Simulation summary

HSE06 hybrid DFT gives interstitial B in α-quartz SiO2 [P3221] (net spin 0 μB at charge +1 and 1 μB at charge 0, in a metastable form at charge 0) (remark: one charge is never the lowest (negative U)) a trap level Et − Ev (+1/0) of 6.65 eV and a donor ionization energy (+1/0) of 1.18 eV.
PW6B95-D3(BJ)//ωB97X-D3(BJ) gives gaseous V(CH3NCH2)(N(CH3)2)3 (remark: a ground state's spin is unsure) a singlet energy relative to the triplet of 13.1 kJ mol⁻¹.
r2SCAN meta-GGA gives an O atom (bonded to 1 In and 2 Zn; 3.06 Å from the defect) at an O vacancy (charge +2; the missing O was bonded to 2 In and 2 Zn; nearest metals Zn at 2.1 Å, In at 2.2 Å, In at 2.4 Å, Zn at 3.1 Å and In at 3.8 Å) in a-InGaZnO (In:Ga:Zn = 3:1:1) (remark: not checked against measurements; a learned potential made the glass; without the cell's charged background, about 0.2 eV higher per unit of positive charge; with the core hole its sign may differ) an initial-state contribution to the O 1s binding energy shift from the average over O atoms in the defect-free film of 0.65 eV and an O 1s BE shift (initial state only, same atom, defective minus pristine) of 0.82 eV.
r2SCAN+rVV10 on r2SCAN geometries predicts that an interstitial Mn atom in amorphous hydrogenated silicon carbonitride, a-SiCN:H, containing 39 at.% H (Fermi level in the centre of the gap) (remark: not checked against measurements; the glass is a bond-switching model; no lower charge was tried) has an energetically favored charge state of 0.00 e.